Computed values

an extra Bi atom in amorphous Ti42Si8N50 (relaxed from the largest voids, mean over sites) was studied in r2SCAN meta-GGA (remark: not checked against measurements; a learned potential made the glass), where its dissolution energy relative to bulk Bi equals 1.02 eV. The Ta_Zr–Va_O pair in baddeleyite (ZrO2) (charge 0, spin 1/2, on the O site with 4 Zr at a mean 2.21 Å, about C1 symmetry, nucleus: O with 1 Ta at 2.04 Å and 2 Zr at 2.07 to 2.15 Å, 2.04 Å from the atom with the most spin) was studied in r2SCAN on HSE06 geometries, where its ¹⁷O quadrupole coupling constant equals -1.51 MHz and its site spin magnetisation (Voronoi-cell integration) equals 0.051 electrons.